{"compound": "VMo3Cr4", "space_group": "Pmmm", "method": "DFT-r2SCAN", "Curie Weiss temperature [K]": -509, "magnon bandwidth [meV]": 1110}
{"compound": "VP4", "space_group": "C2/m", "method": "DFT-r2SCAN", "remark": "With all its spins parallel, the crystal lies 14 meV per spin above this order in r2SCAN, which is far less than in the model. So its spins don't follow the model, and none of these values can be relied on", "Curie Weiss temperature [K]": 9.3}
{"compound": "ScCoGe2", "space_group": "Pbam, orthorhombic", "method": "DFT-r2SCAN", "Curie Weiss temperature [K]": 40}
{"compound": "Ti3Pd2Cu", "space_group": "Cmmm, orthorhombic", "method": "DFT-r2SCAN", "Curie Weiss temperature [K]": 231}
{"compound": "V6NS2", "space_group": "C2/m, monoclinic", "method": "DFT-r2SCAN", "Curie Weiss temperature [K]": -253}
{"compound": "EuIBr", "space_group": "Pnma, orthorhombic", "method": "r²SCAN+U", "Curie Weiss temperature [K]": 3.3}
{"compound": "CuPdO3", "space_group": "Cmmm", "method": "r²SCAN+U", "Curie Weiss temperature [K]": -47}
{"compound": "Co2PdGe2", "space_group": "P4/mbm, tetragonal", "method": "DFT-r2SCAN", "Curie Weiss temperature [K]": -40, "fastest magnon speed [km/s]": 58, "slowest magnon speed [km/s]": 43}
{"compound": "Na3LiNiRuO6", "space_group": "C2", "method": "DFT-r2SCAN", "Curie Weiss temperature [K]": -25}
{"compound": "Cu6ZnO8", "space_group": "Fm-3m", "method": "DFT-r2SCAN", "Curie Weiss temperature [K]": 33}
{"compound": "BiMn2PtO8", "space_group": "Cmmm, orthorhombic", "method": "DFT-r2SCAN", "Curie Weiss temperature [K]": 268}
{"compound": "Eu2H3I", "space_group": "P-3m1, trigonal", "method": "r²SCAN+U", "Curie Weiss temperature [K]": 17}
{"compound": "LuV2O6", "space_group": "P-1, triclinic", "method": "DFT-r2SCAN", "Curie Weiss temperature [K]": 9.6}
{"compound": "Nb5Cr4Fe", "space_group": "P4/mmm, tetragonal", "method": "DFT-r2SCAN", "Curie Weiss temperature [K]": 479, "magnon bandwidth [meV]": 638}
{"compound": "Hf3Mn4P4", "space_group": "Immm, orthorhombic", "method": "DFT-r2SCAN", "Curie Weiss temperature [K]": 198}
{"compound": "LiMn3Cl8", "space_group": "C2/m, monoclinic", "method": "DFT-r2SCAN", "Curie Weiss temperature [K]": 29}
{"compound": "CuSeF", "space_group": "C2/m, monoclinic", "method": "DFT-r2SCAN", "Curie Weiss temperature [K]": -53}
{"compound": "EuAg2", "space_group": "Imma, orthorhombic", "method": "r²SCAN+U", "Curie Weiss temperature [K]": 3.7}
{"compound": "K2CaVCl6", "space_group": "Fm-3m", "method": "r²SCAN+U+rVV10", "Curie Weiss temperature [K]": -14}
{"compound": "W2Co3Si", "space_group": "P63/mmc", "method": "DFT-r2SCAN", "Curie Weiss temperature [K]": 11}
{"compound": "V5CrGa2", "space_group": "I4/mmm, tetragonal", "method": "DFT-r2SCAN", "Curie Weiss temperature [K]": 241}
{"compound": "TiV3N4", "space_group": "Pm-3m, cubic", "method": "DFT-r2SCAN", "Curie Weiss temperature [K]": -844}
{"compound": "Sr2ScCrAsO3", "space_group": "P4/nmm, tetragonal", "method": "DFT-r2SCAN", "remark": "With all its spins parallel, the crystal lies 198 meV per spin above this order in r2SCAN, which is far more than in the model. So its spins don't follow the model, and none of these values can be relied on", "Curie Weiss temperature [K]": 473}
{"compound": "YMgFe2O6", "space_group": "P1, triclinic", "method": "DFT-r2SCAN", "Curie Weiss temperature [K]": -471}